Q: What does PBEsol give for Rh₂IrSn₃ in Amm2?
A: The resistivity ρ at 300 K is 5.8 μΩ-cm.

Q: What does r²SCAN give for K₂H in P3̄m1?
A: The resistivity ρ at 300 K is 12.1 μΩ-cm.

Q: What does r²SCAN give for PdPtCuGa in P4/nmm?
A: The resistivity ρ at 300 K is 7.3 μΩ-cm.

Q: What does r²SCAN give for Ba2PtRhN2 in Pmmm?
A: The resistivity ρ at 300 K is 5.9 μΩ-cm.

Q: What does PBEsol give for LiCu₂ in P3̄m1?
A: The resistivity ρ at 300 K is 4.1 μΩ-cm.

Q: What does r²SCAN give for SrRhH₃ in Pm3̄m?
A: The resistivity ρ at 300 K is 2.7 μΩ-cm.

Q: What does PBEsol give for Y3InO in Pm-3m?
A: The resistivity ρ at 300 K is 23.8 μΩ-cm.

Task: estimate the r²SCAN result for LaCuZn₄ in P6̄m2.
Answer: resistivity ρ at 300 K 23.2 μΩ-cm

Q: What does r²SCAN give for Na2Li2PdH4 in I4/mmm?
A: The resistivity ρ at 300 K is 32.4 μΩ-cm.

Q: What does PBEsol give for CsAuZn₂ in R3̄m?
A: The resistivity ρ at 300 K is 23.7 μΩ-cm.

Q: What does PBEsol give for Ti₂W₃Ni in P4/mmm?
A: The resistivity ρ at 300 K is 18.8 μΩ-cm.

Q: What does r²SCAN give for beta-tantalum hemihydride in C222?
A: The resistivity ρ at 300 K is 11.9 μΩ-cm.

Task: estimate the PBEsol result for KTi2Bi2H in P4/mmm.
Answer: resistivity ρ at 300 K 23.5 μΩ-cm

Q: What does r²SCAN give for Ti₂TcH₂ in I4/mmm?
A: The resistivity ρ at 300 K is 15.0 μΩ-cm.

Task: estimate the r²SCAN result for HfSi (hafnium monosilicide) in Cmcm.
Answer: resistivity ρ at 300 K 12.2 μΩ-cm

Task: estimate the r²SCAN result for L12 titanium trialuminide in Pm3̄m.
Answer: resistivity ρ at 300 K 10.8 μΩ-cm
When TiAl3 (phase not stated) is measured, the resistivity is 16.5 μΩ cm (fused sample).

Task: estimate the r²SCAN result for Rb₂K₇(BH₄)₂ in I4̄m2.
Answer: resistivity ρ at 300 K 11.2 μΩ-cm

Q: What does PBEsol give for Ba₃Rh₄Ge₄ in I4̄3m?
A: The resistivity ρ at 300 K is 78.8 μΩ-cm.

Task: estimate the r²SCAN result for Ir4ZnAl3 in Im-3m.
Answer: resistivity ρ at 300 K 2.3 μΩ-cm

Task: estimate the r²SCAN result for K3Pd4Au11 in P6/mmm.
Answer: resistivity ρ at 300 K 13.9 μΩ-cm

Q: What does PBEsol give for ZrZnAl₂ in P4/mmm?
A: The resistivity ρ at 300 K is 6.4 μΩ-cm.

Task: estimate the r²SCAN result for ZrSb in P6₃/mmc.
Answer: resistivity ρ at 300 K 42.4 μΩ-cm

Task: estimate the r²SCAN result for NaCa3N in P3m1.
Answer: resistivity ρ at 300 K 9.2 μΩ-cm

Q: What does PBEsol give for C49 zirconium disilicide?
A: The resistivity ρ at 300 K is 15.9 μΩ-cm.
In experiments on it, the resistivity is 35 μΩ cm.

Q: What does PBEsol give for ZrCuSn in P6₃mc?
A: The resistivity ρ at 300 K is 49.2 μΩ-cm.

Q: What does PBEsol give for Ta₃GaB₄ in P6̄m2?
A: The resistivity ρ at 300 K is 11.1 μΩ-cm.

Q: What does PBEsol give for LuSnGe in Cmcm?
A: The resistivity ρ at 300 K is 15.4 μΩ-cm.

Task: estimate the r²SCAN result for LiRhIn2 in Fm-3m.
Answer: resistivity ρ at 300 K 8.7 μΩ-cm

Task: estimate the PBEsol result for GeAs (germanium monoarsenide) in I4mm.
Answer: resistivity ρ at 300 K 8.7 μΩ-cm

Q: What does r²SCAN give for V₆ReGa in Pm3̄?
A: The resistivity ρ at 300 K is 47.2 μΩ-cm.

Task: estimate the r²SCAN result for Li₂CuAs in P6₃/mmc.
Answer: resistivity ρ at 300 K 38.3 μΩ-cm

Task: estimate the r²SCAN result for PdTl in P6/mmm.
Answer: resistivity ρ at 300 K 18.1 μΩ-cm